DFT results

- Ru(0001), with a quarter layer of O in hcp hollows (2×2), band of the symmetric Ru-O stretch of O bonded to three Ru (4 modes per cell), 1.0 nm² per periodic cell: r2SCAN+rVV10 (remark: not checked against measurements) infrared intensity per cell for polarization perpendicular to the surface 14 km/mol
- cubic ZnTe (zinc telluride) in F4̄3m, No. 216, interstitial Na at the full screw dislocation core, b = 1/2⟨110⟩, ξ ∥ ⟨110⟩, lowest-energy core among those found, 17.3 Å of line per defect: HSE06 on r2SCAN geometries (remark: the same calculation in r2SCAN missed its lab check in Si; the core shifts or is rebuilt, so it depends on the defects' spacing) dislocation binding energy of the defect with charge +1, positive if attractive 0.60 eV
- reactant complex of the gas-phase ligand exchange Rh(EtCp)(cod) + Al(CH3)3 → Rh(CH3)(cod) + Al(EtCp)(CH3)2, singlet; cod: 1,5-cyclooctadiene: PBE0-D3(BJ)//ωB97X-D3(BJ) (remark: not checked against measurements) enthalpy change from the free reactants at 298 K -42.7 kJ/mol
- CF3COOH adsorbed on bare monoclinic ZrO2(-111), coverage 0.75 per nm², reacted: split into C2O2F3 (on Zr) and H (on O), 1 O-H bond opened: r2SCAN+rVV10 (remark: not checked against measurements; other products may be lower) energy of reactive adsorption from the gas phase, negative for exothermic adsorption -2.93 eV
- F occupying the oxygen site in a-InGaZnO₄ cooled from the melt at 3 K/ps, O site with d(O–Zn) = 1.96 Å, d(O–Ga) = 2.02 Å and d(O–In) = 2.19, 2.26 Å in the defect-free cell, ε_F at CBM, μ = ½E(F₂) and ½E(O₂): DD-PBE0 (remark: a learned potential made the glass; not checked against measurements; one site in one model) formation energy in charge state +1 -0.37 eV
- AlN(10-10), with one NH2 on each top Al and one H on each top N, reaction N-AlMeCl* + H → N-AlMe* + HCl (ligand's removal by a hydrogen atom; following N-H* + AlMe2Cl → N-AlMeCl* + CH4; the grafted Al is bonded to one N and one NH2 of the surface), 0.93 nm² cell: r2SCAN+rVV10 net change over the step in the simulation cell's out-of-plane dipole (positive outwards, initial surface to final surface, any gas-phase product removed) 0.03 e Å
- monoclinic β polymorph of Ga₂O₃ (C2/m) with Ga-site Pb doping (site fraction 4.17%, dopant density 1.6×10²¹/cm³), neutral impurity under periodic boundary conditions, site surrounded by 6 O, site-symmetry group m (C_s), cell held at the undoped r2SCAN lattice, without spin-orbit coupling: HSE06 on r2SCAN geometries (remark: not checked against measurements; another form is close in energy, and other methods may prefer it) calculated band centre of the majority-spin Pb s impurity band in the band gap above the VBM 2.70 eV, calculated majority-spin Pb s in-gap band minimum relative to the VBM 2.64 eV, calculated top of the majority-spin-channel Pb s defect band in the gap, referenced to the VBM 2.78 eV, filling of the majority-spin Pb s level in the gap 100 %, fraction on the lead atom of the majority-spin Pb s level in the gap 41 %
- aqueous cleavage of the Si-H bond of SiH-H on an edge of a ten-atom cage cut from silicon and capped with H, as on a (100) face (a cluster model of silicon) by water (helped by H3PO4), microsolvated by 3 additional H2O, c(etchant) = 1 mol/L, direct path without an adduct: ωB97M-V/C-PCM//B3LYP-D4 (remark: this method missed its lab check) Gibbs free energy of the reactant complex relative to the separated reactants at 25 °C 37.4 kJ/mol, ΔG‡ vs. separated reactants (Si–O formation, Si–H cleavage, 4 H transfers, 25 °C) 154.6 kJ/mol, Gibbs energy ΔG of the post-reactive complex relative to the reactants at infinite separation (25 °C) -13.0 kJ/mol
- hexagonal Ge₃N₄ in P6₃/m, No. 176, β-Si₃N₄ type, [0001] tension, other stress components relaxed: r2SCAN (remark: not checked against measurements) engineering strain at the peak of the tensile stress–strain curve 22.5 %
- Ga-Zn-O in the amorphous phase (Ga:Zn at. ratio 1:5), Ga atom (with a share of the trapped electrons; neighbours O at 1.87, 1.89 and 1.89 Å; nearest metal Zn at 2.41 Å; 1.49 Å from the defect) at an O vacancy with one H 2.3 Å away (charge -1; as H on metal; the missing O was bonded to 1 Ga and 3 Zn; the metals nearest to the vacant site are Zn at 1.3 Å, Ga at 1.5 Å, Zn at 2.0 Å, Zn at 2.4 Å and Zn at 3.5 Å): r2SCAN ΔSCF (remark: not checked against measurements; a learned potential made the glass; metals trap two of the electrons, and in HSE06 such forms are almost never as stable as charge +1; without the cell's charged background, about 0.2 eV higher per unit of positive charge) ΔBE(Ga 2p) relative to the Ga mean in the defect-free film -0.77 eV
- AlP (F-43m) with C on 3.12% of the Al sites (7.6×10²⁰ cm⁻³), periodic array of neutral dopants, at the undoped r2SCAN lattice, no spin-orbit coupling: r2SCAN (remark: not checked against measurements) conduction band velocity normalized to the undoped band's at the level one electron per dopant would reach (corrected for the dopant array's band folding) 0.82, unfolded conduction-band spectral weight at the Fermi level expected for one electron per dopant 65 %, C contribution to the conduction band at the energy reached by filling it with one electron per dopant 9.0 %, projected weight of the undoped conduction band on the atom to be replaced, at the level one electron per dopant would reach 1.6 %
- LaAlO₃ (amorphous), one Kr atom, lowest-energy solute site in one amorphous cell, centred 2.18 Å from the nearest atom of the solute-free host, minimum solute–host separation r(Kr–O) = 2.83 Å: rev-vdW-DF2 on r2SCAN+rVV10 geometries (remark: not checked against measurements; a learned potential made the glass; bonds of the glass change; the energy may include a settling of the glass) E_sol (vs. free gas, < 0 if bound) 1.67 eV
- CuInP₂S₆-type monolayer of CuInP₂Se₆, at -1% biaxial strain, in a form with the mobile ion in the middle plane, moved towards the phosphorus, on the polar form's lattice: r2SCAN (remark: not checked against measurements) E − E_polar 134.94 meV per 10-atom cell
- gas-phase formation of CoH(CO)₃ and Al(CH₂CHCH₂)(CH₃)₂ from Co(CH₂CHCH₂)(CO)₃ and AlH(CH₃)₂ via ligand exchange: ωB97X-D3(BJ) reacting Co-C bond length in reactant 1 1.99 Å, Mayer bond order of the first reactant's reacting cobalt–carbon bond 1.93, Hirshfeld charge of Co in the first reactant -0.02 e, Al–H bond length (reacting bond, second reactant) 1.59 Å, MBO of the reacting Al–H bond in reactant 2 0.94, net atomic charge of Al in the second reactant from Hirshfeld analysis 0.55 e
- amorphous In2O3, O atom (bonded to 3 In; 3.75 Å from the defect) at an O vacancy (charge +2; the missing O was bonded to 3 In; nearest metals In at 2.2 Å, In at 2.4 Å, In at 2.6 Å, In at 3.0 Å and In at 3.4 Å): LAK on r2SCAN geometries (remark: such values missed their lab check; a learned potential made the glass) electric quadrupole coupling constant C_Q of the O-17 nucleus 3.07 MHz
- Ga-Zn-O in the amorphous phase (Ga:Zn at. ratio 5:1), O atom (neighbours Ga at 1.86 Å (which has 4 O), Ga at 1.99 Å (3 O), Ga at 2.15 Å (5 O), Ga at 2.20 Å (5 O); 3.99 Å from the defect) at an O vacancy holding one H (charge 0; as H on metal; the missing O was bonded to 2 Ga and 1 Zn; nearest metals Ga at 1.6 Å, Zn at 2.1 Å, Ga at 2.8 Å, Ga at 3.1 Å and Ga at 3.2 Å): r2SCAN (remark: not checked against measurements; a learned potential made the glass; this form is never the stable one in HSE06) A_iso(¹⁷O) -85.0 MHz, ¹⁷O hyperfine principal value (smallest in magnitude) -75.0 MHz, intermediate-magnitude principal component of the oxygen-17 hyperfine interaction -76.0 MHz, principal ¹⁷O HFCC (largest in magnitude) -105 MHz
- a single Mo adatom at an A step (with a square microfacet) of Mg(0001): RPBE (remark: the same calculation in r2SCAN+rVV10 missed its lab check on barriers; the adatom is metastable, as it's lower once it enters or rearranges the surface) migration barrier along the step bottom, by hopping 0.365 eV, downhill hopping barrier across the step, from the upper edge 0.396 eV, step-descent barrier by exchange, from the upper step edge 0.026 eV
- Ti in P63/mmc, free-standing 0.76 nm thick (10-10) film, 6 atomic layers, both faces Ti-terminated and cut 0.85 Å above the next layer, 300 K, current along [0001]: r2SCAN (remark: not checked against measurements; a lower magnetic state may have been missed; the relaxation wasn't fully converged; magnetic here, unlike the bulk, perhaps spuriously; functionals differ widely on its moments) ballistic conductance per unit width 4.79 G₀/nm, Sharvin conductance per unit area 0.486 ×10¹⁵ S/m², ballistic conductance per unit area relative to bulk 0.709, fraction of bulk conductivity at the same constant scattering time 0.496, ratio of majority-spin to total ballistic conductance 51 %
- a-SiO₂ with 4.1 surface OH sites per nm², band of the symmetric C-H stretch of CH2 bonded to C and N (one mode per cell) at the reacting site after the step (O)2Hf(NEtMe)2* + H2O → (O)2Hf(NEtMe)(OH)* + HNEtMe (earlier: Hf(NEtMe)4 binds at O-H and loses NEtMe as HNEtMe, then the grafted group loses NEtMe as HNEtMe to another O-H), 1.5 nm² per periodic cell: PBEsol (remark: not checked against measurements; one small patch, and a learned potential made the glass; the product may have lower forms) infrared intensity per cell for polarization perpendicular to the surface 8.2 km/mol
- monoclinic HfO2 in P21/c, Nb on Hf's site next to Zr on Hf's site, charge 0, spin 1/2, about C1 symmetry, nucleus: Hf with 7 O at 2.04 to 2.26 Å, 3.29 Å from the atom with the most spin: HSE06 (remark: hardly checked against measurements for such a metal; the isotropic part lacks core polarization) ¹⁷⁷Hf Fermi contact hyperfine interaction 7.09 MHz, ¹⁷⁷Hf dipolar HFC A_dip (A∥ = A_iso + 2A_dip) 0.29 MHz
- clean MgO(100), one impact of a neutral 50 eV Ar atom, θ_in = 0°, aimed 0.1 Å from the topmost atom, here O, along a line 0.09 Å from O in the top level and 0.10 Å from Mg 2.1 Å below the top level, surface at 0 K, at peak projectile force: PBEsol on r2SCAN geometries (remark: not checked against measurements; one trajectory, not a mean) PE vs. resting slab + distant projectile 16.79 eV
- H interstitial in amorphous In-Ga-Zn-O (In:Ga:Zn = 2:1:2), Δμ = 0 relative to ½H₂, E_F = CBM, sample 5 with 161 atoms: HSE06 (relaxed in HSE06) (remark: a learned potential made the glass; the activation energy is too high, to judge by measurements) ΔE_f(min) + ΔE_m(long-range) for charge state +1 0.10 eV
- orthorhombic TiSi (titanium silicide) in Pnma, No. 62, added Mg atom, on a Si site, having kicked out the Si atom: r2SCAN Bader charge on Mg 1.44 e, μ(Mg) 0 μ_B, relaxation volume 24.9 Å^3, d_min(Mg-Si) 2.37 Å, d_min(Mg-Ti) 2.62 Å
- Co(Me-amd)2 adsorbed on Si-terminated CoSi2(111) precovered with 2.0 Me-amd per nm², 1.49 nm² cell, Me-amd: N,N'-dimethylacetamidinate: optB88-vdW//rev-vdW-DF2 (remark: the same calculation in rev-vdW-DF2 missed its lab check on clean surfaces; the layer rearranges into a higher form than its reference, and a lower one may exist) surface binding energy of the adsorbate, E_b (negative if bound) -2.76 eV, weakening of adsorption relative to the clean surface (positive if weaker) 1.33 eV
- reaction MoOF4(g) + 5/3 CH3CH(CH3)OH(g) → Mo(s) + 3/2 CH3C(CH3)O(g) + 1/2 CO2(g) + 1/6 H2O(g) + 4 HF(g): rev-vdW-DF2 (remark: this method missed its lab check, putting depositions too far uphill) ΔE_elec of reaction 2.99 eV, reaction free energy ΔG(T = 200 °C, p_i = 1 bar for each gas) 0.37 eV, reaction free energy ΔG(T = 300 °C, p_i = 1 bar for each gas) -0.14 eV, reaction free energy ΔG(T = 400 °C, p_i = 1 bar for each gas) -0.64 eV
- chlorine adatom on palladium (100): r2SCAN+rVV10 (remark: this method missed its lab check on barriers; the slab's magnetism may be an artefact) adatom migration barrier for hopping in the most favorable direction 0.202 eV
- the gas-phase abstraction Al(C2H5)3 + F → Al(C2H4)(C2H5)2 + HF: ωB97X-D3(BJ) reacting C-H bond length in reactant 1 1.10 Å, Mayer bond order of the first reactant's reacting carbon–hydrogen bond 0.96, Hirshfeld charge of Al in the first reactant 0.57 e, net atomic charge on the first reactant's reaction-site C from Hirshfeld population analysis -0.12 e
- In-on-Hf substitutional defect near the amorphous HfO₂/amorphous InGa₃Zn₂O₈ heterointerface, distance to interface 1 = 1.8 Å, in a-HfO₂, O coordination number 6: r2SCAN (remark: one site in one model; involves a charge at which the stack's own anions bond to each other; the same calculation in HSE06 missed its lab check) E_t − E_v (+1/-1), a-InGa₃Zn₂O₈ 0.82 eV
- interstitial Mg solute atom in hydrogenated amorphous silicon carbonitride SiCN:H (21% H), averaged over the lowest-energy site in each cell: DD-PBE0 on r2SCAN geometries (remark: not checked against measurements; the glass is a bond-switching model; the guest binds to a flaw of the glass in some cells; a charge between them is left out, as it didn't stay on the guest) ε(2+/0) − E_v 1.95 eV
- cubic W in Im3̄m, No. 229, V randomly substituted for W, 25.0 defects per 100 lattice sites: PBEsol Fermi-level DOS per atom 0.41 states/(eV atom)
- Ga-Zn-O in the amorphous phase (Ga:Zn at. ratio 1:2), O atom (bonded to 2 Ga and 1 Zn; 2.76 Å from the defect) at interstitial H (charge -1; as a hydroxyl; nearest metals Zn at 2.4 Å, Ga at 2.6 Å, Zn at 2.6 Å, Ga at 2.6 Å and Zn at 3.0 Å): r2SCAN (remark: not checked against measurements; a learned potential made the glass; metals trap two of the electrons, and in HSE06 such forms are almost never as stable as charge +1; without the cell's charged background, about 0.2 eV higher per unit of positive charge; with the core hole its sign may differ) O 1s XPS binding energy shift (initial-state approximation) referenced to the mean of all O sites in the defect-free film 0.33 eV, initial-state chemical shift of the O 1s XPS binding energy from the same atom's defect-free value -0.38 eV
- YAG (Y3Al5O12) in Ia-3d, Fe on Y's site: DD-RSH-CAM shortest Fe–O bond length, q = 0 2.08 Å, Δr(Fe) from the lattice site, q = 0 0.47 Å, shortest Fe–O bond length, q = -1 2.19 Å, Δr(Fe) from the lattice site, q = -1 0.23 Å